Calculated properties

Q: What does rev-vdW-DF2 give for WO2 [R3m, #160]?
A: The energy of formation is -2.07 eV/atom.
Experiment gives WO2 (monoclinic, P21/c) a formation enthalpy of -589.5 kJ/mol (298 K).

Task: estimate the HSE06 result for CaCo2Ge2 [I4/mmm] (remark: doubtful: it includes the strain energy of another functional's geometry).
Answer: energy of formation -0.25 eV/atom

Q: What does r2SCAN give for Ni5Co2Fe3 [P3m1, #156] (remark: doubtful: it includes the strain energy of another functional's geometry)?
A: The energy of formation is 0.03 eV/atom.

Task: estimate the r2SCAN+SOC result for Ga2YSb [P4/mmm, #123].
Answer: density of states within about 0.2 eV of the Fermi level 0.295 states/eV per atom

Task: estimate the r2SCAN+rVV10 result for CoFeBaP2 [F222, #22].
Answer: density of states within about 0.4 eV of the Fermi level 0.482 states/eV per atom

Task: estimate the PBEsol result for Ni2CoTi [P4/mmm, #123].
Answer: volume 11.1 Å³/atom

Q: What does HSE06 give for In4Pt [Im-3m, #229] (remark: without LO-TO splitting)?
A: The top optical phonon is 194 cm-1.

Task: estimate the rev-vdW-DF2 result for ThOI2 [R3m, #160] (remark: without LO-TO splitting).
Answer: top optical phonon 337 cm-1